Computed values

At the DFT (LDA) level, a V_Se⁰ center in ZrSeTe (P-6m2) (cell size N_atoms = 24) shows an electronic density of states near the Fermi level (within about 0.4 eV) of 0.501 states/eV per atom. At the DFT-PBEsol level, a Pt_Nb⁰ center in A15 Nb3Pt (Pm-3n) (cell size N_atoms = 32) shows an electronic density of states near the Fermi level (within about 0.4 eV) of 0.982 states/eV per atom. At the DFT-PBE level, an In_Cu center (5-fold site) in Y-123 (YBa2Cu3O7) (16.7% In substitution) shows an electronic density of states near the Fermi level (within about 0.4 eV) of 0.225 states/eV per atom. According to DFT-PBEsol, CuCo2S4 (copper cobalt sulfide) (I4_1/amd) has an electronic density of states near the Fermi level (within about 0.4 eV) of 0.457 states/eV per atom. At the DFT-PBE level, a S_N center in Ta6CN2 (P-31m) (on 1 of 6 sublattice sites) shows an electronic density of states near the Fermi level (within about 0.4 eV) of 0.360 states/eV per atom. At the DFT-r2SCAN level, a F_H center in delta-titanium hydride (Fm-3m) (on 1 of 16 sublattice sites) shows an electronic density of states near the Fermi level (within about 0.4 eV) of 0.536 states/eV per atom. At the DFT-r2SCAN level, vanadium at the titanium position (site 3 of 4) in Ti4NbAl2C3 (R3m) (25% V substitution) shows an electronic density of states near the Fermi level (within about 0.4 eV) of 0.385 states/eV per atom. At the DFT-PBEsol level, Pd (palladium) (remark: doubtful) shows an electronic density of states near the Fermi level (within about 0.4 eV) of 1.584 states/eV per atom. According to DFT-PBE, TaNb5P6 (Imm2) has an electronic density of states near the Fermi level (within about 0.4 eV) of 0.257 states/eV per atom. At the DFT-PBEsol level, Ti5Si3C (P63/mcm) shows an electronic density of states near the Fermi level (within about 0.4 eV) of 0.564 states/eV per atom. According to SCAN, NbTaTi2Si4 (Pmmm) has an electronic density of states near the Fermi level (within about 0.4 eV) of 0.451 states/eV per atom. According to DFT-r2SCAN, vanadium at the silicon position (site 6 of 6) in Si6CGe5 (P3m1) (on 1 of 18 sublattice sites) has an electronic density of states near the Fermi level (within about 0.4 eV) of 0.139 states/eV per atom, a spin polarisation in the vicinity of the Fermi level of 17.92 %, a total magnetization of the cell of 1.765 μ_B and a maximum local spin moment of 1.824 μ_B. At the DFT (LDA) level, CoNiAg2Cu4 (P4/nmm) shows an electronic density of states near the Fermi level (within about 0.4 eV) of 0.812 states/eV per atom, a spin polarisation in the vicinity of the Fermi level of -46.04 % and a maximum local spin moment of 1.262 μ_B. According to DFT-PBEsol, a Sn_As center (next to 6 Zr) in ZrTiAs2 (P-6m2) (on 1 of 16 sublattice sites) has an electronic density of states near the Fermi level (within about 0.4 eV) of 0.443 states/eV per atom. According to DFT-PBEsol, Ta3Ag (Pm-3n) (remark: doubtful) has an electronic density of states near the Fermi level (within about 0.4 eV) of 1.105 states/eV per atom. At the WC level, an O_N center (next to 6 V) in TaV2N3 (P-6m2) (16.7% O substitution) shows an electronic density of states near the Fermi level (within about 0.4 eV) of 0.290 states/eV per atom. At the r²SCAN+D3(BJ) level, a V_W⁰ center (site 2 of 2) in W3MoSi8 (P2/m) (cell size N_atoms = 24) shows an electronic density of states near the Fermi level (within about 0.4 eV) of 0.088 states/eV per atom. At the DFT-PBEsol level, a neutral Co vacancy in LaCo2B2 (I4/mmm) (25-atom cell) shows an electronic density of states near the Fermi level (within about 0.4 eV) of 0.512 states/eV per atom. At the DFT-PBE level, an As_Ge center (site 2 of 5) in Sn3Si2Ge5 (R3m) (20% As substitution) (remark: doubtful) shows an electronic density of states near the Fermi level (within about 0.4 eV) of 0.162 states/eV per atom. At the DFT-r2SCAN level, an O_N center in In2NAs (P3m1) (on 1 of 9 sublattice sites) shows an electronic density of states near the Fermi level (within about 0.4 eV) of 0.165 states/eV per atom. At the DFT-PBE level, hcp Mg (P63/mmc) shows an electronic density of states near the Fermi level (within about 0.4 eV) of 0.399 states/eV per atom, a Drude ħω_p (rms average over x, y and z) of 7.746 eV, an in-plane Drude plasma frequency of 7.574 eV, an intraband plasma frequency ω_p (E ∥ c) of 8.078 eV, a mean ρ_0 × λ over crystal directions of 9.424 10⁻¹⁶ Ω m² and an in-plane ρ_0 × λ (⊥ c) of 9.716 10⁻¹⁶ Ω m². According to RPBE, a Cu_Ge center in MoGeSi (I4mm) (20% Cu substitution) has an electronic density of states near the Fermi level (within about 0.4 eV) of 0.431 states/eV per atom. According to DFT-PBEsol, Ru (Fm-3m) has an electronic density of states near the Fermi level (within about 0.4 eV) of 1.009 states/eV per atom. According to WC, IrRh2Al3 (C2/m) (remark: doubtful) has an electronic density of states near the Fermi level (within about 0.4 eV) of 0.284 states/eV per atom. According to r²SCAN+rVV10, ThWB4 (Cmmm) has an electronic density of states near the Fermi level (within about 0.4 eV) of 0.301 states/eV per atom. According to DFT-PBEsol, Ba3SrHg2Bi4 (Cm) has an electronic density of states near the Fermi level (within about 0.4 eV) of 0.259 states/eV per atom and a formation energy referenced to the Ibam phases of Ba2HgBi2 and Sr2HgBi2 of 5.527 meV atom⁻¹. At the DFT-r2SCAN level, a Mg_Cu center in CaCuP (P6_3/mmc) (on 1 of 8 sublattice sites) shows an electronic density of states near the Fermi level (within about 0.4 eV) of 0.315 states/eV per atom. According to revPBE, Fe3Co2Al (P4/mmm) has an electronic density of states near the Fermi level (within about 0.4 eV) of 0.856 states/eV per atom, a spin polarisation in the vicinity of the Fermi level of -56.10 % and a maximum local spin moment of 2.680 μ_B. At the GFN1-xTB (tight binding) level, a neutral Ti vacancy (next to 6 Se) in TiMoSSe3 (P3m1) (36-atom cell) (remark: doubtful: it relaxed to a cell whose proportions differ from the given one's by over 8%) shows an electronic density of states near the Fermi level (within about 0.4 eV) of 0.445 states/eV per atom. According to DFT (LDA), Ti2IrPtSi4 (Pm) (under +1.5% of biaxial strain in the (100) plane (on the ordered crystal's own axes)) has an electronic density of states near the Fermi level (within about 0.4 eV) of 0.486 states/eV per atom. At the PBEsol+SOC level, a sheet of NbWS2TeSe (remark: doubtful) shows an electronic density of states near the Fermi level (within about 0.4 eV) of 0.505 states/eV per atom. According to DFT-r2SCAN, W substituting for Hf (next to 6 Hf, 2 Y and 4 Zr) in YHf2Zr (Pmm2) (6.25% W) has an electronic density of states near the Fermi level (within about 0.4 eV) of 0.903 states/eV per atom.